Simulation summary

[HSE12] cubic Al3Si [Pm-3m, #221] (remark: doubtful): electronic density of states near the Fermi level (within about 0.2 eV) = 0.302 states/eV per atom, Fermi-surface average of vF = 13.68 10⁵ m/s
[LDA (VWN)] tetragonal InTi3 [I4/mmm, #139], under uniaxial strain of +2% in the [001] direction: electronic density of states near the Fermi level (within about 0.2 eV) = 1.021 states/eV per atom, Fermi-surface average of vF = 2.355 10⁵ m/s
[DFT (r2SCAN)] orthorhombic CuNiLaCa [Amm2, #38], under uniaxial strain of -3% in the [001] direction: electronic density of states near the Fermi level (within about 0.2 eV) = 0.715 states/eV per atom, Fermi-surface average of vF = 3.562 10⁵ m/s, strain energy per atom = 2.167 meV per atom, stress along the uniaxial loading direction (positive for tension) = -1.081 GPa
[r²SCAN+SOC] hexagonal AlGaTi4N2 [P-6m2, #187]: electronic density of states near the Fermi level (within about 0.2 eV) = 0.425 states/eV per atom
[mBEEF] HfZrMoRh [P4mm]: electronic density of states near the Fermi level (within about 0.2 eV) = 0.812 states/eV per atom, Fermi-surface average of vF = 3.389 10⁵ m/s
[WC] In2SbTe [P4/mmm], on the lattice of Sc2SbTe: electronic density of states near the Fermi level (within about 0.2 eV) = 0.266 states/eV per atom, Fermi-surface average of vF = 11.64 10⁵ m/s
[r²SCAN+rVV10] orthorhombic NiV2 [Fmmm, #69]: electronic density of states near the Fermi level (within about 0.2 eV) = 0.959 states/eV per atom, Fermi-surface average of vF = 3.451 10⁵ m/s
[hybrid DFT (HSE06)] hexagonal InZnTi4N2 [P-6m2, #187], under uniaxial strain of -1% in the [1-100] direction: electronic density of states near the Fermi level (within about 0.2 eV) = 0.338 states/eV per atom, strain energy per atom = 1.262 meV per atom, stress along the uniaxial loading direction (positive for tension) = -2.672 GPa
[PBEsol+SOC] hexagonal AuCoSr2P2 [P-6m2, #187]: electronic density of states near the Fermi level (within about 0.2 eV) = 0.559 states/eV per atom, maximum on-site orbital magnetic moment (absolute value) = 0.113 μB
[HSE06+D3(BJ)] monoclinic ordered Hf0.5Ti0.5Se2 [P2/m, #10], P = 2 GPa: electronic density of states near the Fermi level (within about 0.2 eV) = 0.067 states/eV per atom
[DFT-LDA] TaCdAg [P4/nmm]: electronic density of states near the Fermi level (within about 0.2 eV) = 0.624 states/eV per atom
[HSE12s] hexagonal Al3Cu3Pt2 [P-62m, #189], with the lattice vectors of Ni2Cu3Al3: electronic density of states near the Fermi level (within about 0.2 eV) = 0.198 states/eV per atom